Computed values

transition-state theory on optB88-vdW//r²SCAN+rVV10 run on methylated a-SiO₂ representing SiOCH, with surface densities of 2.8 nm⁻² for Si-CH₃ and 1.4 nm⁻² for OH, reaction O-H* + SiH3(NSi2H6) → O-SiH2(NSi2H6)* + H2, 1.45 nm² cell, gas at 10 Pa (remark: r2SCAN+rVV10 missed its lab check on sticking probabilities; one patch of a glass that a learned potential made; the slab may have a lower form; with estimated vibrations) finished: log10 of the site-normalised net rate (s⁻¹) at 150 °C, parallel reactions not considered = -9.4, log10 of the site-normalised net rate (s⁻¹) at 250 °C, parallel reactions not considered = -7.9, log10 of the site-normalised net rate (s⁻¹) at 350 °C, parallel reactions not considered = -6.8, log10 of the site-normalised net rate (s⁻¹) at 450 °C, parallel reactions not considered = -6.0